Simulation summary

Compound & Symmetry & Case & Functional & Remark & Result \\
\hline
SrSi2O5 & No. 64 & - & r²SCAN & - & thermal expansion coefficient along the a axis at room temperature 7.2 ×10⁻⁶ K⁻¹; thermal expansion coefficient along the b axis at room temperature 4.9 ×10⁻⁶ K⁻¹; c-axis CTE at room temperature 16.8 ×10⁻⁶ K⁻¹ \\
ZrOTe & No. 129 & p-type conduction & HSE06 + SOC & - & absolute Seebeck coefficient S(T = 600 K) at doping level N = 1e+18 cm⁻³ 557 μV/K; absolute Seebeck coefficient S(T = 600 K) at doping level N = 1e+19 cm⁻³ 364 μV/K; absolute Seebeck coefficient S(T = 600 K) at doping level N = 1e+20 cm⁻³ 205 μV/K; absolute Seebeck coefficient S(T = 600 K) at doping level N = 1e+21 cm⁻³ 94 μV/K \\
K2BiInI6 & No. 146 & - & r²SCAN+rVV10 & - & average on-site force constant of K 21 N/m; average on-site force constant of Bi 89 N/m; average on-site force constant of In 27 N/m; average on-site force constant of I 32 N/m \\
Sc2AlF9 & No. 164 & - & HSE06 & - & ε∞ 1.96; refr. index 1.40; birefringence 0.001; optical reflectivity at photon energies below Eg 0.028; high-frequency polarizability α∞ 10.2 Å³ per formula unit \\
CoNiSi4 & No. 123 & - & r²SCAN & - & temperature coefficient of resistance (TCR) at room temperature 0.43 % per K; resistivity ρ at T = 77 K 0.50 micro-ohm cm; 300 K resistivity of a 8 nm line along the most conductive of the three axes 23 micro-ohm cm; current-weighted carrier mean free path ℓ (300 K) 24 nm; Drude lifetime τD at room temperature 23 fs; Wiedemann–Franz electronic thermal conductivity at room temperature 120 W/m-K \\
2H-AgInO2 & P63/mmc & - & r²SCAN & - & Ag–O nearest-neighbor distance 2.08 Å; In–O nearest-neighbor distance 2.18 Å \\
HfTe5 (hafnium pentatelluride) & No. 63 & n-type conduction & r²SCAN + SOC & The undoped crystal's own electrons and holes change the coefficient by 10 μV/K or more up to 10¹⁹ per cm³ at 300 K, up to 10²⁰ at 600 K and up to 10²⁰ at 900 K, and the second set's often at heavier doping and lower temperature too. Those values hang on the gap, and on giving electrons and holes the same relaxation time. r2SCAN can close a real gap. HSE06 gives these bands a gap of 0.06 eV & absolute Seebeck coefficient S(T = 600 K) at doping level N = 1e+18 cm⁻³ -79 μV/K; absolute Seebeck coefficient S(T = 600 K) at doping level N = 1e+19 cm⁻³ -107 μV/K; absolute Seebeck coefficient S(T = 600 K) at doping level N = 1e+20 cm⁻³ -215 μV/K; absolute Seebeck coefficient S(T = 600 K) at doping level N = 1e+21 cm⁻³ -98 μV/K \\
MgNb2O6 & Pbcn & electrons & r²SCAN + SOC & The electrons are so heavy that they may hop rather than move in bands, which the calculation assumes & absolute Seebeck coefficient S(T = 600 K) at doping level N = 1e+18 cm⁻³ -831 μV/K; absolute Seebeck coefficient S(T = 600 K) at doping level N = 1e+19 cm⁻³ -632 μV/K; absolute Seebeck coefficient S(T = 600 K) at doping level N = 1e+20 cm⁻³ -434 μV/K; absolute Seebeck coefficient S(T = 600 K) at doping level N = 1e+21 cm⁻³ -237 μV/K \\